Compound & Symmetry & System & Functional & Remark & Maximum zone-center phonon frequency (no LO-TO splitting) [cm-1] \\
\hline
MoSe2 & - & sheet, +0.5% biaxial strain in its plane & PBE & without LO-TO splitting & 342 \\
BaLi2Se2 & I4/mmm & - & PBE & without LO-TO splitting & 377 \\
MgZnSnO$_{4}$ & Imma & - & rigid-ion Morse (force field) & without LO-TO splitting & 783 \\
hexagonal close-packed palladium & - & - & PBE & without LO-TO splitting & 206 \\
Hg$_{5}$S$_{3}$Se$_{2}$ & I$\bar{4}$m2 & - & PBEsol & without LO-TO splitting & 258 \\
Sr$_{2}$SbNbO$_{6}$ & P4/mmm & - & SevenNet-0 (machine-learned potential) & without LO-TO splitting & 563 \\
Ta2O5 & Pmmn & at 6 GPa & PBE & without LO-TO splitting & 1018 \\
B2 MgY & - & - & LDA & without LO-TO splitting & 233 \\